Formula, Space group, System, Functional, Result
carbon, -, "2D form, uniaxial Δa/a0 = -3%, with a the shortest lattice vector", PBE, lowest optical phonon at the zone centre (negative if imaginary) 866.8 cm⁻¹
MgCdS2, P3m1, -1% uniaxial strain along [11-20], PBEsol, lowest optical phonon at the zone centre (negative if imaginary) 58.27 cm⁻¹; mean electronic relative permittivity 5.027; long-wavelength refractive index (mean over directions) 2.242
monoclinic Ga2GeSiO7, Cm, -, PBEsol, lowest optical phonon at the zone centre (negative if imaginary) -47.03 cm⁻¹
orthorhombic titanium orthosilicate, Cmmm, -1% isotropic strain within the (001) plane, PBE, lowest optical phonon at the zone centre (negative if imaginary) 66.58 cm⁻¹
tetragonal ZrHfPb2O6, P4/mmm, -, r²SCAN, lowest optical phonon at the zone centre (negative if imaginary) -127.1 cm⁻¹
rhombohedral SbIn3O6, R3, -, SevenNet-0 (machine-learned potential), lowest optical phonon at the zone centre (negative if imaginary) 108.2 cm⁻¹
rhombohedral Fe3RuSi4, R3, +1% isotropic strain within the (0001) plane, PBEsol, lowest optical phonon at the zone centre (negative if imaginary) 185.1 cm⁻¹
monoclinic lead selenite, P21/m, +1.6% isotropic strain within the (001) plane, r²SCAN+rVV10, lowest optical phonon at the zone centre (negative if imaginary) 53.83 cm⁻¹
cubic Al2NiLi, Fm-3m, -, r²SCAN, lowest optical phonon at the zone centre (negative if imaginary) 225.3 cm⁻¹
InAlSb2, P3m1, -1% uniaxial strain along [11-20], r²SCAN, lowest optical phonon at the zone centre (negative if imaginary) 39.72 cm⁻¹
KMgYN2, P-4m2, at 2 GPa, PBEsol, lowest optical phonon at the zone centre (negative if imaginary) 57.94 cm⁻¹; mean electronic relative permittivity 4.873; long-wavelength refractive index (mean over directions) 2.207
CdZnS2, R3m, -1% biaxial strain in the (10-10) plane, PBEsol, lowest optical phonon at the zone centre (negative if imaginary) 51.36 cm⁻¹
Al4P2AsSb, P-42m, -3.6% uniaxial strain along [110], r²SCAN, lowest optical phonon at the zone centre (negative if imaginary) 91.61 cm⁻¹
tetragonal TaScN2F2, P-4m2, same cell size and shape as YTaN2F2, SevenNet-0 (machine-learned potential), lowest optical phonon at the zone centre (negative if imaginary) -93.88 cm⁻¹
monoclinic AlBN2, Cm, -, PBEsol, lowest optical phonon at the zone centre (negative if imaginary) 238.2 cm⁻¹; mean electronic relative permittivity 4.984
monoclinic Ta3HfSi2Ge2, Pm, -, PET-MAD-S 1.6 (machine-learned potential), lowest optical phonon at the zone centre (negative if imaginary) 98.56 cm⁻¹
hexagonal Pt2Si3, P63/mmc, +0.8% isotropic strain within the (0001) plane, PBE, lowest optical phonon at the zone centre (negative if imaginary) -30.74 cm⁻¹
tr3-calcium disilicide, -, -, r²SCAN, lowest optical phonon at the zone centre (negative if imaginary) 169.7 cm⁻¹
hexagonal osmium, P63/mmc, "(0001) in-plane biaxial strain of +2.25%, no out-of-plane cell relaxation", PET-OMat-S (machine-learned potential), lowest optical phonon at the zone centre (negative if imaginary) 151.3 cm⁻¹
Mg3ScGaO6, R3m, -, SevenNet-l3i5 (machine-learned potential), lowest optical phonon at the zone centre (negative if imaginary) 75.59 cm⁻¹
Hg8Se2Te3S3, Pm, -, Stillinger-Weber (force field), lowest optical phonon at the zone centre (negative if imaginary) 26.68 cm⁻¹
K2NiF4-type barium orthostannate, -, "(001) in-plane biaxial strain of -3.6%, no out-of-plane cell relaxation", vdW-DF-C09, lowest optical phonon at the zone centre (negative if imaginary) 109.9 cm⁻¹
orthorhombic titanium monosilicide, Cmmm, -, LDA, lowest optical phonon at the zone centre (negative if imaginary) 152.3 cm⁻¹
ZnSiSb2, R3m, -, PBE, lowest optical phonon at the zone centre (negative if imaginary) 44.30 cm⁻¹
tetragonal SiGe2C, P-4m2, +1% uniaxial strain parallel to [100], PET-MAD-S 1.6 (machine-learned potential), lowest optical phonon at the zone centre (negative if imaginary) 143.4 cm⁻¹
orthorhombic GeSi2, Imma, pressurized to 6 GPa, LDA, lowest optical phonon at the zone centre (negative if imaginary) 97.63 cm⁻¹
cubic sodium lanthanum titanate, Fm-3m, -, SevenNet-0 (machine-learned potential), lowest optical phonon at the zone centre (negative if imaginary) -170.9 cm⁻¹
A15 trivanadium silicide, -, "(111) in-plane biaxial strain of +1%, no out-of-plane cell relaxation", PBEsol, lowest optical phonon at the zone centre (negative if imaginary) 96.19 cm⁻¹
orthorhombic GaScYN3, Imm2, -, MACE-MPA-0 (machine-learned potential), lowest optical phonon at the zone centre (negative if imaginary) -173.1 cm⁻¹
thallium(I) iodide, -, "2D form, in-plane εxx = εyy = +1%", PBEsol, lowest optical phonon at the zone centre (negative if imaginary) 20.54 cm⁻¹
tetragonal SnPb3SeTe3, P4/mmm, -, PET-OMAD-S (machine-learned potential), lowest optical phonon at the zone centre (negative if imaginary) -28.31 cm⁻¹
cubic NbKH3, Pm-3m, +1% isotropic strain within the (111) plane, PBEsol, lowest optical phonon at the zone centre (negative if imaginary) 176.1 cm⁻¹